Crystal	System	Functional	Remark	Smallest O-Ti spacing around the O solute [Å]	Smallest O-W spacing around the O solute [Å]	Smallest O-Si spacing around the O solute [Å]	Smallest O-N spacing around the O solute [Å]	Q_Bader(O solute) [e]	Voronoi cell volume of the O solute [Å^3]
interstitial O at the coincidence interface of tetragonal WSi2(110) with Ti-terminated TiN(111)	most stable site, one solute atom per 0.71 nm², matched at 4:9 surface cells, rotated by 0.2°, TiN strained by 1.2% and 0.4%	r²SCAN	an idealized interface, with no sites tried inside the TiN	1.94	2.02	2.46	2.59	-1.29	9.5